Computed values

AlB2N3 (P3m1), +1% uniaxial strain along [11-20]
functional: M06-2X
calculated direct band gap: 8.773 eV

Si2C (I-4m2), on the lattice of Ge2C
functional: r2SCAN meta-GGA
calculated direct band gap: 0.391 eV